{"compound": "amorphous In-Ga-O with In:Ga = 1:1", "system": "In atom (bonded to 6 O at 2.10 to 2.34 Å), defect-free, quenched sample 7", "method": "HSE06 on r2SCAN geometries", "remark": "such values missed their lab check, which had only other elements; a learned potential made the glass; the sign means little, as η is near 1", "C_Q (e²qQ/h) of ¹¹⁵In [MHz]": -159}
{"compound": "a-In–Ga–Zn–O with cation ratio In:Ga:Zn = 3:1:1", "system": "In atom (bonded to 4 O and 1 H; to 5 O without the defect; 2.11 Å from the defect) at an O vacancy holding one H (charge -1; as H on metal; the missing O was bonded to 4 In; nearest metals In at 2.2 Å, In at 2.3 Å, In at 2.5 Å, In at 2.6 Å and Ga at 3.5 Å)", "method": "HSE06 on r2SCAN geometries", "remark": "such values missed their lab check, which had only other elements; a learned potential made the glass; it may ionize in a larger cell; metals trap two of the electrons, and in HSE06 such forms are almost never as stable as charge +1", "C_Q (e²qQ/h) of ¹¹⁵In [MHz]": -314}
{"compound": "amorphous-phase In₂O₃", "system": "In atom (bonded to 5 O; 2.61 Å from the defect) at interstitial H (charge +1; as a hydroxyl; nearest metals In at 2.6 Å, In at 2.6 Å, In at 2.6 Å, In at 2.7 Å and In at 2.8 Å)", "method": "LAK on r2SCAN geometries", "remark": "such values missed their lab check, which had only other elements; a learned potential made the glass", "C_Q (e²qQ/h) of ¹¹⁵In [MHz]": -142}
{"compound": "amorphous In-Zn-O with In:Zn = 1:1", "system": "In atom (bonded to 5 O; 2.88 Å from the defect) at an O vacancy holding one H (charge +1; as H on metal; the missing O was bonded to 3 In and 1 Zn; nearest metals Zn at 1.8 Å, In at 2.2 Å, In at 2.3 Å, In at 2.8 Å and In at 2.9 Å)", "method": "HSE06 on r2SCAN geometries", "remark": "such values missed their lab check, which had only other elements; a learned potential made the glass", "C_Q (e²qQ/h) of ¹¹⁵In [MHz]": 84}
{"compound": "amorphous In-Ga-O with In:Ga = 3:1", "system": "In atom (bonded to 5 O and 1 H; to 6 O without the defect; 2.30 Å from the defect) at interstitial H (charge -1; as H on metal; nearest metals In at 1.8 Å, In at 2.1 Å, In at 2.3 Å, In at 2.8 Å and In at 3.5 Å)", "method": "LAK on r2SCAN geometries", "remark": "such values missed their lab check, which had only other elements; a learned potential made the glass; usually not the lowest form at this charge", "C_Q (e²qQ/h) of ¹¹⁵In [MHz]": 165}
{"compound": "amorphous In-Ga oxide (In:Ga = 2:1)", "system": "In atom (bonded to 5 O; 3.48 Å from the defect) at interstitial H (charge -1; as H on metal; nearest metals Ga at 1.6 Å, In at 2.1 Å, Ga at 3.0 Å, Ga at 3.1 Å and Ga at 3.4 Å)", "method": "HSE06 on r2SCAN geometries", "remark": "such values missed their lab check, which had only other elements; a learned potential made the glass; usually not the lowest form at this charge; the sign means little, as η is near 1", "C_Q (e²qQ/h) of ¹¹⁵In [MHz]": -211}
{"compound": "amorphous In-Ga-O with In:Ga = 1:5", "system": "In atom (bonded to 6 O at 2.08 to 2.34 Å), defect-free, quenched sample 8", "method": "r2SCAN", "remark": "such values missed their lab check, which had only other elements; a learned potential made the glass", "C_Q (e²qQ/h) of ¹¹⁵In [MHz]": 236, "asymmetry parameter of the nuclear quadrupole interaction": 0.79}
{"compound": "a-In–Ga–Zn–O with cation ratio In:Ga:Zn = 3:1:2", "system": "In atom (bonded to 6 O; 2.64 Å from the defect) at interstitial H (charge +1; as a hydroxyl; nearest metals In at 2.5 Å, Ga at 2.5 Å, In at 2.6 Å, In at 2.7 Å and Zn at 2.8 Å)", "method": "LAK on r2SCAN geometries", "remark": "such values missed their lab check, which had only other elements; a learned potential made the glass", "C_Q (e²qQ/h) of ¹¹⁵In [MHz]": -297}
{"compound": "amorphous In-Ga-Zn oxide (In:Ga:Zn = 1:1:2)", "system": "In atom (bonded to 5 O at 2.10 to 2.16 Å), defect-free, quenched sample 7", "method": "r2SCAN", "remark": "such values missed their lab check, which had only other elements; a learned potential made the glass", "C_Q (e²qQ/h) of ¹¹⁵In [MHz]": 194, "asymmetry parameter of the nuclear quadrupole interaction": 0.66}
{"compound": "amorphous In-Zn-O with In:Zn = 5:1", "system": "In atom (bonded to 6 O; 3.68 Å from the defect) at interstitial H (charge -1; as H on metal; nearest metals Zn at 1.7 Å, In at 2.0 Å, Zn at 2.5 Å, Zn at 3.2 Å and In at 3.3 Å)", "method": "LAK on r2SCAN geometries", "remark": "such values missed their lab check, which had only other elements; a learned potential made the glass; usually not the lowest form at this charge; the sign means little, as η is near 1", "C_Q (e²qQ/h) of ¹¹⁵In [MHz]": 157}
{"compound": "amorphous In-Zn-O with In:Zn = 2:1", "system": "In atom (bonded to 5 O; to 4 O without the defect; 3.17 Å from the defect) at an O vacancy (charge +2; the missing O was bonded to 2 In and 1 Zn; nearest metals In at 2.1 Å, Zn at 2.4 Å, In at 3.0 Å, Zn at 3.0 Å and In at 3.2 Å)", "method": "LAK on r2SCAN geometries", "remark": "such values missed their lab check, which had only other elements; a learned potential made the glass; includes a lasting rearrangement of the glass", "C_Q (e²qQ/h) of ¹¹⁵In [MHz]": -279}
{"compound": "a-In–Ga–Zn–O with cation ratio In:Ga:Zn = 2:3:1", "system": "In atom (bonded to 5 O; 3.33 Å from the defect) at an O vacancy holding one H (charge -1; as H on metal; the missing O was bonded to 2 In and 2 Ga; nearest metals Ga at 1.8 Å, In at 2.4 Å, Ga at 2.5 Å, In at 3.1 Å and In at 3.3 Å)", "method": "HSE06 on r2SCAN geometries", "remark": "such values missed their lab check, which had only other elements; a learned potential made the glass; it may ionize in a larger cell; metals trap two of the electrons, and in HSE06 such forms are almost never as stable as charge +1", "C_Q (e²qQ/h) of ¹¹⁵In [MHz]": -276}